PET-OMat-S+D3(BJ) (machine-learned potential) predicts that InGaN2 (P-4m2) has an InN–GaN mixing energy (F-43m endmembers as reference) of 45.66 meV/atom.